DFT results

| crystal | symmetry | functional | G [GPa] | Young's modulus (Y) [GPa] |
|---|---|---|---|---|
| Ca5 Cd3 O8 | R-3m, no. 166 | r2SCAN+rVV10 | 67 | 171 |